adsorbate-free Ru (0001) facet, Cl atom (bonded to 3 Ru of the surface) of the adsorbed product of the step MoOCl4 → MoOCl3* + Cl*, adsorption density 0.99 nm⁻² / r2SCAN+rVV10 (remark: the product may have lower forms) / shortest bond length Cl-Ru (to the surface) 2.46 Å / longest bond length Cl-Ru (to the surface) 2.49 Å / height above the adsorbate-free surface's top heavy atom 1.9 Å